Computed values

Crystal; Case; Functional; Remark; PL FWHM (300 K, electron capture, initial charge 0) [eV]
sinoite (disilicon dinitride oxide); Ga(Si) center; HSE06; "a lower state may be missing; not checked against measurements"; 0.77